First-principles data

[r2SCAN] Ba3Ge2B6O16 (110) in P-1 (remark: may be polar): surface energy per unit area = 0.81 J/m²
[HSE06] ScSeS in C2/m: calculated direct gap Eg^dir = 1.87 eV
[AMSET without the carriers' screening of phonons (r2SCAN's bands fitted to HSE06's, with spin-orbit coupling)] lithium aluminum telluride (LiAlTe2) in I-42d: μn at 600 K from AMSET = 43 cm² V⁻¹ s⁻¹, n-type PF_max at 600 K calculated with AMSET = 15.0 μW/(cm K²), thermoelectric power from AMSET for 10¹⁹ electrons/cm³ at 600 K = -319 μV/K, peak n-type ZT at 600 K with an assumed lattice thermal conductivity = 0.47, AMSET electron mobility along the second-best axis at 600 K = 46 cm² V⁻¹ s⁻¹, inverse electron lifetime due to polar phonons in the impurity-free crystal at 600 K = 92.1 per ps
[r2SCAN] Li2Ga2GeS6 in Fdd2: mean atomic volume = 21.8 A^3/atom
[r2SCAN] strontium zinc nitride (SrZn2N2) in P-3m1: κph,a (300 K, r2SCAN BTE) = 8.40 W/(m K), b-axis lattice thermal conductivity at 300 K from the Boltzmann transport equation with r2SCAN = 8.40 W/(m K), lattice thermal conductivity along [001] at 300 K obtained by solving the BTE with r2SCAN force constants = 8.94 W/(m K), phonon mean free path at which the normalized cumulative κL reaches 0.5 (BTE with r2SCAN, T = 300 K) = 30.7 nm, isotopically pure average lattice thermal conductivity at 300 K (r2SCAN, BTE) = 8.79 W/(m K), fractional four-phonon contribution to the inverse lifetime of heat-carrying phonons at 300 K from Boltzmann transport theory at the r2SCAN level = 7.5 %
[HSEsol] copper magnesium indium sulfide (CuMg2InS4) in I-42m: mean atomic volume = 21.6 A^3/atom
[r2SCAN] intermetallic TbGa3 (10-11) in P63/mmc: surface energy per unit area = 1.13 J/m²
[r2SCAN+rVV10] aluminum antimonide (AlSb) in P63/mmc, (10-11) surface: surface energy per unit area = 0.60 J/m²
[r2SCAN+rVV10] BiAlTeO6 in P-31c: density = 6.87 g/cm3, signed distance to the hull of all other phases (positive above) = 2 meV atom⁻¹, cohesive energy per atom = 4.78 eV per atom
[isotropic Eliashberg theory in r2SCAN] lanthanum nickel zinc silicide (La2Ni3ZnSi4) in P-4m2: superconducting critical temperature Tc from the isotropic Eliashberg equations = 0.0 K
[r2SCAN] intermetallic Zr4CuAl (0001) in P-6m2: surface energy per unit area = 1.79 J/m²
[r2SCAN+rVV10] intermetallic La2Sn3Bi3 in Pmmm: spectral bandwidth of optical hyperbolicity = 0.00 eV, chroma in the L*a*b* color space = 2, L* = 84.8, redness (a*) = -1, b* = 2, smallest principal value of ħω_p = 5.99 eV
[r2SCAN] In2ZrSe3 in P21/m: density = 5.42 g/cm3, signed distance to the hull of all other phases (positive above) = 38 meV atom⁻¹, cohesive energy per atom = 3.99 eV per atom
[r2SCAN] intermetallic HfIr2 in I41/amd: heat of formation = -0.92 eV per atom
[HSE06+D3] Bi3AsTe6 in R3m (remark: without spin-orbit coupling): calculated electronic band gap = 0.45 eV
[AMSET without the carriers' screening of phonons (r2SCAN's bands fitted to HSE06's, with spin-orbit coupling)] rhenium ditelluride (ReTe2) in P-1: peak thermoelectric power factor (PF) for holes along the most favorable axis calculated with AMSET at 600 K = 42.6 μW/(cm K²), AMSET electrical conductivity at 600 K for a hole concentration of 10¹⁹ cm⁻³ = 51 S/cm, μh (p = 10¹⁹ cm⁻³, 600 K, AMSET) = 32 cm² V⁻¹ s⁻¹
[Boltzmann equation in r2SCAN] Ca2FeMoO6 in P21/c: relative coherence contribution to the lattice thermal conductivity at 300 K (BTE, r2SCAN) = 12.12 %, r2SCAN Boltzmann-equation mean phonon linewidth relative to frequency at 300 K = 2.59 %
[r2SCAN] Fe5Ni7 in P4/mmm: modulus of rigidity (G) = 95 GPa, tensile modulus = 245 GPa
[r2SCAN, averaged at 300 K, over all directions] strontium cadmium sulfide (SrCdS2) in Pnma: average hole effective mass = 0.93 mₑ
[r2SCAN+rVV10] VS3 in P21/m: net spin moment = 0.00 Bohr magnetons per atom
[AMSET (on HSE06's bands)] InGeTe3 in R-3, wavelength: 980, thickness: 1500, diameter: 20, bias: 2, gap: HSE06, bands: hse06, hole mobility: 45 (remark: with an input set by hand): electron drift mobility in the photodiode = 304.5 cm² V⁻¹ s⁻¹
[r2SCAN] Sr2CuGeSi2 (011) in Fmmm: WF = 2.34 eV
[r2SCAN] indium aluminum oxide (InAlO3) in P63/mmc: energy separation to the next conduction band at the CBM = 1.76 eV, smallest energy separation to the next band among states near the valence band maximum = 0.12 eV, mh* along the lightest direction = 1.20 mₑ, maximum eigenvalue of the hole effective-mass tensor = 3.06 mₑ, energy separation between the VBM and the opposite-spin valence band edge = 0.00 eV, energy separation between the highest and second-highest valence bands at the VBM k-point = 0.53 eV
[strained cells' stresses (r2SCAN)] double perovskite barium indium tantalate: longitudinal elastic stiffness given to AMSET = 279 GPa
[r2SCAN+U] gadolinium chromite (GdCrO3) in Pnma, (100) surface: surface energy per unit area = 1.70 J/m²
[HSE06] Zn2SnGeN4 in Pmn21: BTE-calculated κ_latt in the direction of easiest heat flow at 300 K (DFT-HSE06) = 50.05 W/(m K), ΔκL/κL from natural to isotopically pure composition (HSE06, 300 K) = 7.8 %
[r2SCAN+rVV10] KSbS2 (11-2) in C2/c: surface energy per unit area = 0.33 J/m²
[r2SCAN] intermetallic Mg2Cd5In5 in C2/m: electrical resistivity at 300 K = 12.4 μΩ·cm
[r2SCAN+rVV10] intermetallic Y3Au4Zn2 in Amm2: heat of formation = -0.78 eV per atom
[r2SCAN] wurtzite-stannite Cu2CdSiSe4: mean atomic volume = 22.4 A^3/atom
[r2SCAN] NaCaSiO3(OH) in P21: net spin moment = 0.00 Bohr magnetons per atom
[r2SCAN] intermetallic CaZnBi2 in I4/mmm: net spin moment = 0.00 Bohr magnetons per atom